Simulation summary

According to r2SCAN meta-GGA, TiPd2Ag4 (C2/m) (at 5 GPa) has an electronic density of states near the Fermi level (within about 0.2 eV) of 0.441 states/eV per atom.
At the HSE06 hybrid DFT level, TiAg2Al5 (I4/mmm) (on the lattice of TiCo2Al5) shows an electronic density of states near the Fermi level (within about 0.2 eV) of 0.279 states/eV per atom, a modulus of rigidity (Hill average) of 82.73 GPa, an isotropic Young's modulus in the Voigt–Reuss–Hill (VRH) scheme of 220.7 GPa, a C11 of 321.9 GPa, a C12 of 137.5 GPa and a C13 of 204.9 GPa.
According to PBEsol+SOC, Cu₂AgSbTe₄ (I4̄2m) has an electronic density of states near the Fermi level (within about 0.2 eV) of 0.219 states/eV per atom.
According to AM05, EuGe2-type barium disilicide (+1.6% uniaxial strain along [11-20]) has an electronic density of states near the Fermi level (within about 0.2 eV) of 0.340 states/eV per atom and a ⟨vF⟩ of 5.690 10⁵ m/s.